DFT results

A surface O atom (bonded to 2 Zr, and to S of the adsorbate; 0.2 Å above the adsorbate-free surface's top heavy atom) beside reacted SOCl2 (split into ClOS (on O and Zr) and Cl (on Zr)) on bare monoclinic ZrO2(-111) (coverage 0.75 per nm²) was studied in r2SCAN+rVV10 (remark: other products may be lower), where its shortest bond length O-Zr equals 2.27 Å, its longest bond length O-Zr equals 2.45 Å and its bond length O-S (to the adsorbate) equals 1.52 Å.